First-principles data

reaction CO* → C* + O* on Al-terminated RuAl(100) precovered with 11.2 CO per nm², simulation cell of 1.07 nm² in the surface plane | r²SCAN+rVV10//rev-vdW-DF2 (remark: the same calculation in rev-vdW-DF2 missed its lab check on clean surfaces' barriers; an adsorbed state may be short-lived; the layer rearranges into a higher form than its reference, and a lower one may exist; the surface itself rearranges) | reverse reaction barrier with respect to separately adsorbed products: 1.61 eV
dissociation of SiH2I2* into SiH2I* and I* on the Si-terminated NbSi2(10-12) surface precovered with 13.7 Si atoms/nm², simulation cell of 1.53 nm² in the surface plane | optB88-vdW//rev-vdW-DF2 (remark: the same calculation in rev-vdW-DF2 missed its lab check on clean surfaces' barriers; the surface itself rearranges; the layer has a lower arrangement that the search missed) | reverse reaction barrier with respect to separately adsorbed products: 1.47 eV
reaction Si3H8* → SiH3SiH2SiH2* + H* on Ni-terminated δ-Ni2Si(100) (axes b < a < c) precovered with 2.9 CH2CHCH2 per nm², simulation cell of 1.05 nm² in the surface plane | optB88-vdW//rev-vdW-DF2 (remark: the same calculation in rev-vdW-DF2 missed its lab check on clean surfaces' barriers; the layer rearranges into a higher form than its reference, and a lower one may exist; an adsorbate has partly split) | reverse reaction barrier with respect to separately adsorbed products: 0.44 eV
reaction SiH4* + F* → SiH3* + HF* on Si-terminated PtSi(011) (axes b < a < c) precovered with 5.1 F per nm², simulation cell of 1.58 nm² in the surface plane | RPBE//rev-vdW-DF2 (remark: the barrier may be too high, as the path starts above the reactants' lowest state) | reverse reaction barrier with respect to separately adsorbed products: 1.70 eV | change in apparent activation energy relative to the clean surface, both measured from the gas phase: 1.46 eV
CH3CH2I* → CH2CH2I* + H* on Mo(110) precovered with 2.9 (CH3)3CN/nm², simulation cell of 1.75 nm² in the surface plane | r²SCAN+rVV10//rev-vdW-DF2 (remark: the same calculation in rev-vdW-DF2 missed its lab check on clean surfaces' barriers; an adsorbed state may be short-lived; the barrier may be too high, as the path starts above the reactants' lowest state; the path may rise further; only an estimate, as no saddle converged; further bonds break past the saddle) | reverse reaction barrier with respect to separately adsorbed products: 1.03 eV
the reaction Al(CH3)3* → Al(CH3)2* + CH3* on Al-terminated θ-CuAl2(001) precovered with 3.8 (Cp) per nm², 1.83 nm² cell | RPBE//rev-vdW-DF2 (remark: the surface itself rearranges; an adsorbed state may be short-lived; the barrier may be far too high, as the path may not begin at the reactant's lowest pose; the layer rearranges into a higher form than its reference, and a lower one may exist; the search may have missed a lower arrangement of the layer) | reverse reaction barrier with respect to separately adsorbed products: 0.71 eV
the reaction CH3CH2I* → CH2CH2I* + H* on Rh(111) precovered with 5.0 I per nm², 1.01 nm² cell | RPBE//rev-vdW-DF2 (remark: an adsorbed state may be short-lived) | reverse reaction barrier with respect to separately adsorbed products: 0.45 eV
elementary step CHC* → C2* + H* on RuSi(110) (CsCl structure, Ru/Si termination) precovered with 14.4 Si nm⁻², simulation cell of 0.97 nm² in the surface plane | RPBE//rev-vdW-DF2 (remark: the surface itself rearranges; the barrier may be too high, as the path starts above the reactants' lowest state) | reverse reaction barrier with respect to separately adsorbed products: 1.28 eV